At the TASK on r2SCAN geometries level, α-Ga2O3 (R-3c) with H on 1.04% of the O sites (6.5×10²⁰ cm⁻³) (periodic array of neutral dopants, at the undoped r2SCAN lattice, no spin-orbit coupling) (remark: not checked against measurements) shows an E_F − E_C (rigid-band approximation, undoped host at the same electron concentration) of 0.822 eV and a rigid-band density of states at the Fermi level of the undoped host at the same electron concentration of 1.4e+21 per eV per cm³. At the TASK on r2SCAN geometries level, anatase TiO₂ (I41/amd) with a 3.12% H fraction on the O sublattice (1.8×10²¹ cm⁻³) (regularly spaced neutral dopants, constrained to the pristine r2SCAN cell, no SO coupling) (remark: not checked against measurements) shows an E_F − E_C (rigid-band approximation, undoped host at the same electron concentration) of 0.431 eV and a rigid-band density of states at the Fermi level of the undoped host at the same electron concentration of 8.7e+21 per eV per cm³. According to TASK on r2SCAN geometries, substitutionally Br-doped w-CdS (P6₃mc), Br_S at 1.39% site fraction of the S sublattice, 2.8×10²⁰ cm⁻³ (non-SOC calculation, ordered array of charge-neutral dopants, undoped r2SCAN+rVV10 cell parameters) (remark: not checked against measurements) has an E_F − E_C (rigid-band approximation, undoped host at the same electron concentration) of 0.571 eV and a rigid-band density of states at the Fermi level of the undoped host at the same electron concentration of 8.9e+20 per eV per cm³. According to r2SCAN, zirconium-doped Ga₂O₃ in the α (R-3c) phase (Zr on 6.25% of Ga sites, 2.6×10²¹ Zr atoms per cm³) (regularly spaced neutral dopants, constrained to the pristine r2SCAN cell, no SO coupling) (remark: not checked against measurements) has an E_F − E_C (rigid-band approximation, undoped host at the same electron concentration) of 1.804 eV and a rigid-band density of states at the Fermi level of the undoped host at the same electron concentration of 3e+21 per eV per cm³. According to LAK on r2SCAN geometries, diamond:Sb (Fd-3m host, 0.781% Sb occupancy of the C sites, 1.4×10²¹ dopants per cm³) (regularly spaced neutral dopants, constrained to the pristine r2SCAN cell, no SO coupling) (remark: not checked against measurements) has an E_F relative to the CB edge of 0.260 eV. At the r2SCAN level, AlAs (F-43m) with Si on 6.25% of the Al sites (1.4×10²¹ cm⁻³) (periodic array of neutral dopants, at the undoped r2SCAN lattice, no spin-orbit coupling) (remark: not checked against measurements) shows an E_F − E_C (rigid-band approximation, undoped host at the same electron concentration) of 0.485 eV and a rigid-band density of states at the Fermi level of the undoped host at the same electron concentration of 5.2e+21 per eV per cm³. According to TASK on r2SCAN geometries, Zn2SnO4 (P4122) with Cl on 3.12% of the O sites (1.5×10²¹ cm⁻³) (periodic array of neutral dopants, site beside 3 Zn and 1 Sn, at the undoped r2SCAN lattice, site symmetry 1, no spin-orbit coupling) (remark: not checked against measurements) has an E_F relative to the CB edge of 1.270 eV. At the TASK on r2SCAN geometries level, aluminum-doped ZnSe (F-43m) with a dopant concentration of 3.4×10²⁰ atoms/cm³ (1.56% of the zinc replaced) (regularly spaced neutral dopants, constrained to the pristine r2SCAN cell, no SO coupling) (remark: not checked against measurements) shows an E_F − E_C (rigid-band approximation, undoped host at the same electron concentration) of 0.766 eV and a rigid-band density of states at the Fermi level of the undoped host at the same electron concentration of 9.4e+20 per eV per cm³. At the TASK on r2SCAN geometries level, InGaZnO₄ (R3m) doped with fluorine to 4.9×10²⁰ atoms/cm³ (1% of the oxygen sites) (Ga, Zn in separate layers, ordered array of neutral dopants, site adjacent to 1 Ga and 3 Zn atoms, undoped-host r2SCAN cell, site point group 3m, SOC off) (remark: not checked against measurements; another form is close in energy, and other methods may prefer it) shows a Fermi level relative to the conduction band minimum of the undoped host at the same electron concentration with a jellium background of 0.718 eV. According to TASK on r2SCAN geometries, cubic SrTiO₃ (Pm-3m) doped with H on 2.08% of the O sites (1.0×10²¹ cm⁻³) (regularly spaced neutral dopants, constrained to the pristine r2SCAN cell, no SO coupling) (remark: not checked against measurements) has an E_F − E_C (rigid-band approximation, undoped host at the same electron concentration) of 0.137 eV and a rigid-band density of states at the Fermi level of the undoped host at the same electron concentration of 1.5e+22 per eV per cm³. According to HSE06 on r2SCAN geometries, P63mc ZnO containing 1.2×10²¹ cm⁻³ of P_Zn substitutional defects (2.78% of Zn sites) (neutral dopants repeated periodically, r2SCAN lattice constants of the undoped host, site symmetry m (C_s), SOC neglected) (remark: not checked against measurements; another form is close in energy, and other methods may prefer it) has a Fermi level relative to the conduction band minimum of the undoped host at the same electron concentration with a jellium background of 1.214 eV. At the LAK on r2SCAN geometries level, Si-doped GaAlAs₂ (P-4m2, 6.25% of Ga sites substituted, 6.8×10²⁰ cm⁻³) (atomically ordered alloy, neutral dopants on a regular lattice, r2SCAN cell of the dopant-free crystal, SOC off) (remark: not checked against measurements; the sampled k-points may miss some valleys) shows a Fermi level relative to the conduction band minimum of the undoped host at the same electron concentration with a jellium background of 0.388 eV. According to TASK on r2SCAN geometries, cubic ZnS (F-43m) with Al/(Al+Zn) = 3.12% (8.0×10²⁰ cm⁻³) (regularly spaced neutral dopants, constrained to the pristine r2SCAN cell, no SO coupling) (remark: not checked against measurements) has an E_F − E_C (rigid-band approximation, undoped host at the same electron concentration) of 0.859 eV and a rigid-band density of states at the Fermi level of the undoped host at the same electron concentration of 4.5e+21 per eV per cm³. At the r2SCAN level, Se-substituted 3C-SiC (F-43m, 1.56% of the C sublattice, dopant concentration 7.6×10²⁰ cm⁻³) (regularly spaced neutral dopants, constrained to the pristine r2SCAN cell, no SO coupling) (remark: not checked against measurements; the Fermi level is uncertain) shows an E_F relative to the CB edge of 0.549 eV. At the HSE06 on r2SCAN geometries level, hexagonal wurtzite-phase CdS, space group P6₃mc (No. 186), with Cl on 6.25% of the S sites (1.2×10^21 cm^-3) (non-SOC calculation, ordered array of charge-neutral dopants, undoped r2SCAN+rVV10 cell parameters) (remark: not checked against measurements) shows an E_F relative to the CB edge of 1.368 eV. At the HSE06 on r2SCAN geometries level, Sb-substituted rutile GeO₂ (P42/mnm) ([Sb] = 1.5×10²¹ cm⁻³, 4.17% of Ge sites) (regularly spaced neutral dopants, constrained to the pristine r2SCAN cell, no SO coupling) (remark: not checked against measurements) shows a Fermi level relative to the conduction band minimum of the undoped host at the same electron concentration with a jellium background of 1.353 eV.